Calculated properties

| formula | case | functional | energy penalty for distorting the sheet [eV] |
|---|---|---|---|
| Sc/1H-TaS₂ monolayer with one upper-face S monovacancy (one Sc atom, no substrate) | at the energy maximum along the penetration reaction coordinate | rev-vdW-DF2 | 4.59 |
| lone ruthenium atom on a free-standing one-layer 1T-PtS₂ membrane with one missing S atom in the top face | at the energy maximum along the penetration reaction coordinate | r2SCAN+rVV10 | 4.81 |
| single Al atom on freestanding 1H-phase TaS₂ monolayer with two S vacancies on opposite faces at nearest sites | at the energy maximum along the penetration reaction coordinate | rev-vdW-DF2 | 2.48 |
| one Mo atom on freestanding single-layer h-BN with an isolated N monovacancy | at the energy maximum along the penetration reaction coordinate | r2SCAN+rVV10 | 6.27 |